According to r²SCAN, a (010)-oriented slab of Pd₆AuZn₂ (approximately 11 Å in thickness, {001}-oriented in the parent tetragonal frame, nickel in place of the outermost palladium) has a net magnetic moment of 0.26 μB/atom.

At the HSE level, Ni₂Co₄PdPt in #6 shows a net magnetic moment of 1.37 μB/atom.